Compound, Symmetry, Method, Electronic dielectric constant, Lattice contribution to the static dielectric constant, RI, Birefringence Δn, Below-gap reflectance, Optical polarizability [Å³ per formula unit]
Zn2GeSiN4, P21, r2SCAN meta-GGA, 5.11, 4.57, 2.26, 0.026, 0.150, 11.9
Cs3B6H12S4Br, P63mc, r2SCAN meta-GGA, 2.94, 2.57, 1.71, 0.004, 0.069, 38.9
NH4NaPO3F·H2O, Pc, r²SCAN and r²SCAN+rVV10, 2.19, 3.00, 1.48, 0.028, 0.037, 8.74
BaGaSbO5, C2/c, r2SCAN meta-GGA, 3.68, 7.65, 1.92, 0.062, 0.099, 12.9